Simulation summary

Q: What does PBE0-D3(BJ)/SMD//B3LYP-D4 give for cleavage of Si-C in SiF₃-CH₂OH(aq) under acid hydrolysis by H₃O⁺, cluster model of an as-deposited or plasma-exposed low-k dielectric film (3 further explicit waters, etchant at 1 mol/L, associative path) (remark: this method missed its lab check; probably too high, as the hydronium must stay beside the bond)?
A: The Gibbs energy barrier at 25 °C (largest rise from the reactants or any minimum reached first) is 161.4 kJ/mol and the log10 of the Eyring rate per bond in s⁻¹ (25 °C, 1 mol/L of etchant) is -15.5.

Q: What does ωB97M-V/C-PCM//B3LYP-D4 give for the aqueous cleavage of the Si-O bond of Si(OH)2F-OH by F⁻ with NH4⁺ (3 further explicit waters, etchant at 1 mol/L, its parts already together, associative path) (remark: this method missed its lab check)?
A: The Gibbs energy barrier at 25 °C (largest rise from the reactants or any minimum reached first) is 46.1 kJ/mol and the log10 of the Eyring rate per bond in s⁻¹ (25 °C, 1 mol/L of preassociated etchant) is 4.7.

Q: What does ωB97M-V/C-PCM//B3LYP-D4 give for the oxidation by CH3C(O)OOH(aq) of the Si-C bond of the Si(OH)₂F-CH₃ cluster, a model of low-k organosilicate (3 further explicit waters, etchant at 1 mol/L, multistep oxidation) (remark: this method missed its lab check; B3LYP-D4 and ωB97M-V disagree, so the saddle may be misplaced; probably too high, as this functional overestimates saddles with a long O-O bond)?
A: The Gibbs energy barrier at 25 °C (largest rise from the reactants or any minimum reached first) is 160.0 kJ/mol and the log10 of the Eyring rate per bond in s⁻¹ (25 °C, 1 mol/L of etchant) is -15.2.

Q: What does ωB97M-V/SMD//B3LYP-D4 give for the aqueous oxidation of the Si-H bond of Si(SiH3)(OH)2-H (a cluster model of silicon) by H2SO5 (3 further explicit waters, etchant at 1 mol/L, its parts already together, multistep oxidation) (remark: this method missed its lab check)?
A: The Gibbs energy barrier at 25 °C (largest rise from the reactants or any minimum reached first) is 96.8 kJ/mol and the log10 of the Eyring rate per bond in s⁻¹ (25 °C, 1 mol/L of preassociated etchant) is -4.2.

Q: What does PBE0-D3(BJ)/SMD//B3LYP-D4 give for the aqueous oxidation of the Si-Si bond of Si(OH)3-SiH2BH3⁻ (a cluster model of boron-doped silicon) by peracetic acid (3 further explicit waters, etchant at 1 mol/L, multistep oxidation) (remark: this method missed its lab check)?
A: The Gibbs energy barrier at 25 °C (largest rise from the reactants or any minimum reached first) is 86.4 kJ/mol and the log10 of the Eyring rate per bond in s⁻¹ (25 °C, 1 mol/L of etchant) is -2.3.

Task: estimate the PBE0-D3(BJ)/SMD//B3LYP-D4 result for the Si–H bond of SiH(GeH₃)₂–H, a SiGe cluster model, cleaved by water with NH₃ assisting, in water (3 further explicit waters, etchant at 1 mol/L, associative path) (remark: this method missed its lab check; rough, as its top isn't a saddle).
Answer: Gibbs energy barrier at 25 °C (largest rise from the reactants or any minimum reached first) 97.1 kJ/mol and log10 of the Eyring rate per bond in s⁻¹ (25 °C, 1 mol/L of etchant) -4.2

Q: What does ωB97M-V/SMD//B3LYP-D4 give for H₃O⁺-mediated Si–N bond hydrolysis in Si(OH)₃–N(CH₃)SiH₃ (SiCN cluster model) in aqueous solution (3 further explicit waters, etchant at 1 mol/L, associative path) (remark: this method missed its lab check; ωB97M-V's Si-N barriers are far below those from measured etch rates)?
A: The Gibbs energy barrier at 25 °C (largest rise from the reactants or any minimum reached first) is 32.2 kJ/mol, the log10 of the Eyring rate per bond in s⁻¹ (25 °C, 1 mol/L of etchant) is 7.2 and the log10 of the second-order Eyring rate constant per bond in L mol⁻¹ s⁻¹ (25 °C, dilute limit) is 7.2.

Q: What does PBE0-D3(BJ)/SMD//B3LYP-D4 give for the aqueous cleavage of the In-P bond of In(OH)2(H2O)-PH2 (a cluster model of InP) by water (4 further explicit waters, in pure water, hydrolysis) (remark: this method missed its lab check; the metal has fewer neighbors than in many solids, so may react far more easily than its film; the metal may hold too few waters; ωB97M-V's barriers on metals are below measured ones)?
A: The Gibbs energy barrier at 25 °C (largest rise from the reactants or any minimum reached first) is 80.6 kJ/mol and the log10 of the Eyring rate per bond in s⁻¹ (25 °C, in pure water) is -1.3.

Task: estimate the LC-ωPBE-D3(BJ)/SMD//B3LYP-D4 result for the reaction Si(SiH₃)₂(OH)-SiH₃ + OH⁻ (Si-Si cleavage, aqueous, Si cluster model) (4 further explicit waters, etchant at 1 mol/L, associative path) (remark: this method missed its lab check).
Answer: Gibbs energy barrier at 25 °C (largest rise from the reactants or any minimum reached first) 56.0 kJ/mol and log10 of the Eyring rate per bond in s⁻¹ (25 °C, 1 mol/L of etchant) 3.0

Task: estimate the PBE0-D3(BJ)/SMD//B3LYP-D4 result for the aqueous cleavage of the Si-N bond of Si(OSi(OH)3)(OH)2-NHSiH3 (a cluster model of nitride with silica on it) by HO2⁻ (keeping its O-O bond) (3 further explicit waters, etchant at 1 mol/L, an alternative to the lowest path found, associative path) (remark: this method missed its lab check; ωB97M-V's Si-N barriers are far below those from measured etch rates).
Answer: Gibbs energy barrier at 25 °C (largest rise from the reactants or any minimum reached first) 56.1 kJ/mol

Task: estimate the DLPNO-CCSD(T)/CBS//B3LYP-D4 plus ωB97M-V/SMD solvation result for the Ge–O bond-breaking reaction in aqueous HF₂⁻ etching of SiGe oxide, modeled by the Ge(OH)₃-OSiH₃ cluster (no further explicit waters, etchant at 1 mol/L, associative path) (remark: this method missed its lab check; with so few waters the barrier may be far off).
Answer: Gibbs energy barrier at 25 °C (largest rise from the reactants or any minimum reached first) 31.6 kJ/mol and log10 of the Eyring rate per bond in s⁻¹ (25 °C, 1 mol/L of etchant) 7.3

Q: What does ωB97M-V/SMD//B3LYP-D4 give for Si-O bond breaking by H₃PO₄(aq) in SiO₂ modeled as a SiF₃-OSiH₃ cluster (no further explicit waters, etchant at 1 mol/L, associative path) (remark: this method missed its lab check)?
A: The Gibbs energy barrier at 25 °C (largest rise from the reactants or any minimum reached first) is 56.0 kJ/mol, the log10 of the Eyring rate per bond in s⁻¹ (25 °C, 1 mol/L of etchant) is 3.0 and the log10 of the second-order Eyring rate constant per bond in L mol⁻¹ s⁻¹ (25 °C, dilute limit) is 3.0.

Q: What does ωB97M-V/C-PCM//B3LYP-D4 give for Si-N cleavage by F⁻(aq) + NH₄⁺(aq) in Si(NH₂)F₂-N(SiH₃)₂ (SiN cluster model) (3 further explicit waters, etchant at 1 mol/L, its parts already together, associative path) (remark: this method missed its lab check; probably overstates the barrier, as another protonated group would leave first; counts from a minimum that may not be reached; ωB97M-V's Si-N barriers are far below those from measured etch rates)?
A: The Gibbs energy barrier at 25 °C (largest rise from the reactants or any minimum reached first, even off the path) is 46.7 kJ/mol and the log10 of the Eyring rate per bond in s⁻¹ (25 °C, 1 mol/L of preassociated etchant) is 4.6.

Task: estimate the r2SCAN-D4/SMD//B3LYP-D4 result for In-O bond breaking by H₃PO₄(aq) in In₂O₃ modeled as an InCl₂(H₂O)-OIn(OH)₂(H₂O) cluster (3 further explicit waters, etchant at 1 mol/L, a path on which the metal first binds the new group) (remark: this method missed its lab check; the metal has fewer neighbors than in many solids, so may react far more easily than its film; the metal may hold too few waters; ωB97M-V's barriers on metals are below measured ones; forms with a further bridge, which can be much lower, were left out).
Answer: Gibbs energy barrier at 25 °C (largest rise from the reactants or any minimum reached first) 31.5 kJ/mol and log10 of the Eyring rate per bond in s⁻¹ (25 °C, 1 mol/L of etchant) 7.3

Q: What does PBE0-D3(BJ)/SMD//B3LYP-D4 give for the aqueous oxidation of the Ge-Si bond of Ge(SiH3)F2-SiH3 (a cluster model of SiGe) by HO2⁻ (3 further explicit waters, etchant at 1 mol/L, a third alternative to the lowest path found, multistep oxidation) (remark: this method missed its lab check; rough, as a constrained structure stands in for a saddle; ωB97M-V's barriers for Ge and SiGe are far above those from measured etch rates)?
A: The Gibbs energy barrier at 25 °C (largest rise from the reactants or any minimum reached first) is 65.5 kJ/mol.

Q: What does LC-ωPBE-D3(BJ)/SMD//B3LYP-D4 give for Si-Si bond cleavage in Si(OH)₃-SiH(SiH₃)₂ (a cluster model of silicon) by F⁻ in aqueous solution (3 further explicit waters, etchant at 1 mol/L, associative path) (remark: this method missed its lab check)?
A: The Gibbs energy barrier at 25 °C (largest rise from the reactants or any minimum reached first) is 51.3 kJ/mol and the log10 of the Eyring rate per bond in s⁻¹ (25 °C, 1 mol/L of etchant) is 3.8.

Task: estimate the ωB97M-V/SMD//B3LYP-D4 result for H₃PO₄-assisted hydrolysis of the Si–O bond in Si(CH₃)₂(OH)-OH (a low-k organosilicate cluster model) in aqueous solution (3 further explicit waters, etchant at 1 mol/L, an alternative to the lowest path found, associative path) (remark: this method missed its lab check).
Answer: Gibbs energy barrier at 25 °C (largest rise from the reactants or any minimum reached first) 85.9 kJ/mol

Q: What does r2SCAN-D4/SMD//B3LYP-D4 give for the cleavage of the Si–N bond of the silicon nitride cluster model Si(NH₂)₃-NH₂ by NH₃ in aqueous solution (3 further explicit waters, etchant at 1 mol/L, associative path) (remark: this method missed its lab check; ωB97M-V's Si-N barriers are far below those from measured etch rates)?
A: The Gibbs energy barrier at 25 °C (largest rise from the reactants or any minimum reached first) is 52.7 kJ/mol and the log10 of the Eyring rate per bond in s⁻¹ (25 °C, 1 mol/L of etchant) is 3.6.

Task: estimate the LC-ωPBE-D3(BJ)/SMD//B3LYP-D4 result for Ge-Ge oxidation in Ge(GeH₃)(SiH₃)(OH)-GeH₃ (SiGe model cluster) by H₂O₂(aq) (3 further explicit waters, etchant at 1 mol/L, an alternative to the lowest path found, multistep oxidation) (remark: this method missed its lab check; ωB97M-V's barriers for Ge and SiGe are far above those from measured etch rates).
Answer: Gibbs energy barrier at 25 °C (largest rise from the reactants or any minimum reached first) 172.0 kJ/mol

Q: What does PBE0-D3(BJ)/SMD//B3LYP-D4 give for the Si(GeH₃)₃-H + ClO⁻ reaction (Si-H oxidation in water, cluster model of SiGe) (3 further explicit waters, etchant at 1 mol/L, an alternative to the lowest path found, one-step oxidation) (remark: this method missed its lab check; only the oxidant's O transfer was searched, and its Cl transfer may be much faster)?
A: The Gibbs energy barrier at 25 °C (largest rise from the reactants or any minimum reached first) is 81.4 kJ/mol.

Task: estimate the ωB97M-V/SMD//B3LYP-D4 result for the aqueous oxidation of the Ge-H bond of GeH(SiH3)2-H (a cluster model of SiGe) by H2O2 with NH3 (3 further explicit waters, etchant at 1 mol/L, its parts already together, one-step oxidation) (remark: this method missed its lab check; B3LYP-D4 and ωB97M-V disagree, so the saddle may be misplaced; probably too high, as this functional overestimates saddles with a long O-O bond; ωB97M-V's barriers for Ge and SiGe are far above those from measured etch rates).
Answer: Gibbs energy barrier at 25 °C (largest rise from the reactants or any minimum reached first) 153.9 kJ/mol and log10 of the Eyring rate per bond in s⁻¹ (25 °C, 1 mol/L of preassociated etchant) -14.2

Task: estimate the r2SCAN-D4/SMD//B3LYP-D4 result for HF-mediated Si-O bond rupture of Si(C(CH₃)₃)(OH)₂-OSiH₃ in aqueous solution, a cluster model of a low-dielectric-constant film or silane monolayer (3 further explicit waters, etchant at 1 mol/L, an alternative to the lowest path found, associative path) (remark: this method missed its lab check).
Answer: Gibbs energy barrier at 25 °C (largest rise from the reactants or any minimum reached first) 74.7 kJ/mol

Task: estimate the ωB97M-V/SMD//B3LYP-D4 result for the reaction Si(SiH₃)(OH)₂-SiH₃ + HF₂⁻ (Si-Si cleavage, aqueous, Si cluster model) (2 further explicit waters, etchant at 1 mol/L, associative path) (remark: this method missed its lab check).
Answer: Gibbs energy barrier at 25 °C (largest rise from the reactants or any minimum reached first) 51.7 kJ/mol, log10 of the Eyring rate per bond in s⁻¹ (25 °C, 1 mol/L of etchant) 3.7 and log10 of the second-order Eyring rate constant per bond in L mol⁻¹ s⁻¹ (25 °C, dilute limit) 3.7

Task: estimate the ωB97M-V/C-PCM//B3LYP-D4 result for the aqueous cleavage of the Sc-N bond of ScCl2(H2O)-NHSc(OH)2(H2O) (a cluster model of ScN) by acid hydrolysis with H3O⁺ (3 further explicit waters, etchant at 1 mol/L, hydrolysis) (remark: this method missed its lab check; the metal has fewer neighbors than in many solids, so may react far more easily than its film; the metal may hold too few waters; ωB97M-V's barriers on metals are below measured ones; forms with a further bridge, which can be much lower, were left out).
Answer: Gibbs energy barrier at 25 °C (largest rise from the reactants or any minimum reached first) 72.5 kJ/mol and log10 of the Eyring rate per bond in s⁻¹ (25 °C, 1 mol/L of etchant) 0.1